First-principles data

According to RPBE//rev-vdW-DF2, the elementary step HCOO* + * → CO₂* + H* on Rh(111) (remark: not checked against measurements) has a reaction energy (each species adsorbed separately) of -0.25 eV.

According to optB88-vdW//rev-vdW-DF2, the reaction chd* → cyclo[CH2CHCHCHCHCH]* + H* on Ru/Si-terminated CsCl-type RuSi(110) (chd: 1,3-cyclohexadiene) (remark: not checked against measurements) has a reaction energy (each species adsorbed separately) of 0.19 eV.

At the DFT (LDA) level, wurtzite ZnO with 58.3% Mg on the cation sublattice (stress-free, one quasi-random Mg28Zn20O48 cell, single domain) (remark: the same calculation in r2SCAN+rVV10 missed its lab check) shows a piezoelectric constant d33 of 20.0 pm/V, a piezoelectric constant d31 of -8.7 pm/V, a piezoelectric constant d15 of -9.9 pm/V and a piezoelectric constant d33,f of a clamped film (along c) of 9.20 pm/V.

At the r²SCAN on r²SCAN+rVV10 geometries level, one Ar atom in Al₃O₃N with an amorphous structure (remark: not checked against measurements; a learned potential made the glass; in some cells one of the path's saddles is unconfirmed, so the barrier may be too low, or a lower path may be missing) shows a barrier to permeation (highest point of the easiest path through the glass, relative to the free gas, median over 5 cells) of 5.88 eV and a barrier to diffusion (highest point of the easiest path through the glass, relative to the lowest site, median over 5 cells) of 3.45 eV.